Calculated properties

## rhombohedral ZrHfO₄ (R3̄m)
DFT (PBEsol) results
formation energy: -3.55 eV atom⁻¹

## monoclinic W₂VNb (P2/m)
PET-OMat-S (machine-learned potential) results
formation energy: -0.03 eV atom⁻¹

## trigonal Zn₂SSe (P3m1), P3m1 order with 12% unlike pairs
DFT (PBE) results
remark: doubtful: it includes the strain energy of another functional's geometry
formation energy: -0.74 eV atom⁻¹

## Zr3Si5C4Ge4 (Pm)
r2SCAN meta-GGA results
remark: doubtful: it includes the strain energy of another functional's geometry
formation energy: -0.02 eV atom⁻¹